{"formula": "cubic lead lutetium tantalate", "xc": "HSE06", "calculated bandgap [eV]": 3.5}
{"formula": "Bi2ClInO4", "sg": "P4/mmm, tetragonal", "xc": "HSE06", "calculated bandgap [eV]": 2.5}